wurtzite aluminum nitride, O$_{N}$–Li$_{Al}$ center, charge 0, spin 1/2, about Cs symmetry, nucleus: N with 4 Al at 1.89 to 1.91 Å, 2.89 Å from the atom with the most spin, mean of 2 alike
functional: r2SCAN on HSE06 geometries
¹⁴N nuclear quadrupole coupling constant: 0.22 MHz
N↑ − N↓ in the atom's Voronoi cell: 0.047 electrons

wurtzite gallium nitride in P6$_{3}$mc, No. 186, v$_{Ga}$–S$_{N}$ center, charge +1, spin 3/2, about C3v symmetry, nucleus: N with 3 Ga at 1.93 to 1.94 Å, with the most spin, mean of 3 alike
functional: r2SCAN on HSE06 geometries
remark: the ground state is unsure
¹⁴N nuclear quadrupole coupling constant: 3.95 MHz
N↑ − N↓ in the atom's Voronoi cell: 0.825 electrons

hexagonal boron nitride, v$_{N}$–C$_{B}$ center, at the measured lattice, charge -1, spin 1/2, about C1 symmetry, nucleus: N with 2 B at 1.47 to 1.56 Å and 1 C at 1.60 Å, 1.6 Å from the atom with the most spin
functional: r2SCAN on HSE06 geometries
remark: this charge is never the stable one
¹⁴N nuclear quadrupole coupling constant: 3.47 MHz
N↑ − N↓ in the atom's Voronoi cell: 0.043 electrons